Computed values

At the r2SCAN level, the (111) surface of wolframite-type MgMoO4 (space group P2/c) shows a specific surface energy of 0.8 J/m^2.
At the r2SCAN level, BiSc(BO$_{3}$)$_{2}$ (space group R-3, rhombohedral) shows a reaction energy for O$_{2}$ evolution of 4.53 eV per molecule and a first-stage gravimetric O$_{2}$ release capacity of 2.6 %.
According to r2SCAN+U, PbMnO(BO$_{3}$) (space group Pnma, orthorhombic) has a density of 6.40 g/cm^3 and an energy relative to the most stable decomposition products of -29 meV per atom.
According to r2SCAN, Cd$_{5}$TeS$_{4}$ (space group I-4m2, tetragonal) has a formation energy per atom of -0.7 eV atom⁻¹.
According to r2SCAN, La3Tl (space group Pm-3m) has a B$_{0}$ of 36 GPa.
At the r2SCAN level, Mn$_{5}$Co$_{2}$ (space group C2/m, monoclinic) shows a density of 7.33 g/cm^3, an energy relative to the most stable decomposition products of 108 meV per atom, an E$_{coh}$ per atom of 3.74 eV atom⁻¹ and a DOS at the Fermi level of 0.55 per eV per atom.
At the r2SCAN level, Gd$_{3}$YO$_{6}$ (space group Ia-3, cubic) shows a formation energy per atom of -3.8 eV atom⁻¹.
According to r2SCAN, a (0 0 1)-oriented surface of TiTaSb (space group I4/mmm, tetragonal) has a vacuum work function of 3.5 eV.
At the r2SCAN+U+rVV10 level, Ba$_{2}$FeO$_{3}$Br (space group P4/nmm, tetragonal) shows a rigidity modulus of 35 GPa and an elastic modulus of 88 GPa.
At the r2SCAN+rVV10 level, the (111) surface of La2ZnSb4 (space group P-4m2) shows a vacuum work function of 3.8 eV.
At the r2SCAN+rVV10 level, PrSn$_{2}$ (space group Cmmm, orthorhombic) (remark: 4f moments left out) shows a magnetic moment per atom of 0.0 μ_B/atom.
At the r2SCAN+rVV10 level, Ag$_{2}$ZnSiTe$_{4}$ (space group I-4, tetragonal) shows a density of 5.80 g/cm^3, an energy relative to the most stable decomposition products of 1 meV per atom and an E$_{coh}$ per atom of 3.05 eV atom⁻¹.
According to r2SCAN, the (111) surface of Co3InN (space group Pm-3m) has a specific surface energy of 1.5 J/m^2.
According to HSE06, NaYBeF$_{6}$ (space group P2$_{1}$/m, monoclinic) has a computed E$_{g}$ (direct) of 9.32 eV.
According to r2SCAN, GdGaSn$_{2}$ (space group P4/mmm, tetragonal) has an average volume per atom of 24 Å³/atom.
At the r2SCAN level, the (111) surface of Zr3S4 (space group Cmmm) shows a specific surface energy of 0.8 J/m^2.
At the evGW0 from r2SCAN level, ScAl3N4 (space group Cm) shows a smallest direct gap from eigenvalue self-consistent GW0 of 5.76 eV.
According to r2SCAN, Sc$_{4}$SbTe$_{3}$ (space group P6$_{3}$/mmc, hexagonal) has a density of 5.53 g/cm^3, an energy relative to the most stable decomposition products of -3 meV per atom, an E$_{coh}$ per atom of 4.49 eV atom⁻¹ and a DOS at the Fermi level of 0.49 per eV per atom.
According to PBEsol, SrCeH$_{4}$ (space group P4/mmm, tetragonal) has a rigidity modulus of 30 GPa and an elastic modulus of 75 GPa.
According to r2SCAN, BaSr$_{2}$(AsO$_{4}$)$_{2}$ (space group R-3m, rhombohedral) has a formation energy per atom of -2.5 eV atom⁻¹.
At the r2SCAN level, UZr$_{3}$Tc$_{4}$ (space group Pmmm, orthorhombic) shows a formation energy per atom of -0.4 eV atom⁻¹.
At the PBEsol+DMFT at 600 K with a fixed double counting, paramagnetic level, DyTi$_{2}$Ga$_{4}$ (space group I4/mmm, tetragonal) (remark: 4f levels left out; 4f moments left out) shows a paramagnetic DMFT band gap of 0.0 eV, a correlation-induced mass enhancement calculated with DMFT of 1.28, a Sommerfeld coefficient γ per formula unit from DMFT of 20.6 mJ/(mol K²), a maximum DMFT instantaneous local moment √⟨m_z²⟩ of 1.67 μB and a largest dynamically screened local magnetic moment along a single axis in the paramagnetic phase (DMFT) of 0.36 μB.
According to r2SCAN+U, FeCr2O4 (space group I41/amd) has a B$_{0}$ of 193 GPa. In the lab, FeCr2O4 (chromite, Fd-3m) shows a bulk modulus of 197 GPa.
According to r2SCAN+rVV10, CuHgTe$_{2}$ (space group I-42d, tetragonal) has an average volume per atom of 29 Å³/atom.
At the r2SCAN+rVV10 level, Pb$_{7}$SnTe$_{8}$ (space group Fm-3m, cubic) shows a B$_{0}$ of 45 GPa.
According to HSE06+D3, defect chalcopyrite ZnGa2Te4 (space group I-4) has a formation energy per atom of -0.4 eV atom⁻¹.
According to r2SCAN, AgMg$_{2}$AlS$_{4}$ (space group I-42m, tetragonal) (remark: the crystal is unstable) has a S release energy relative to solid S of 0.71 eV per S atom.
According to r2SCAN, Sc$_{4}$TeS$_{2}$ (space group Cmcm, orthorhombic) has a B$_{0}$ of 89 GPa.
According to HSE06, MgVO$_{3}$ (space group Cmcm, orthorhombic) has a computed E$_{g}$ (direct) of 4.25 eV, a density of 2.96 g/cm^3 and an energy relative to the most stable decomposition products of -47 meV per atom.
According to r2SCAN, Ag$_{3}$Au$_{5}$ (space group Cmmm, orthorhombic) has a magnetic moment per atom of 0.0 μ_B/atom.
At the derived from the RPA on the spins' coupling (on r2SCAN+U's orbitals) level, Cs$_{2}$MoF$_{6}$ (space group P-3m1, trigonal) (remark: too small to rank the orders) shows an E$_{FM}$ − E$_{AFM}$ for the lowest antiparallel configuration (RPA) of 0.1 meV per magnetic atom.
According to r2SCAN, a (1 1 0)-oriented surface of ZnAl$_{2}$Se$_{2}$S$_{2}$ (space group C2, monoclinic) (remark: may be polar) has a specific surface energy of 0.6 J/m^2.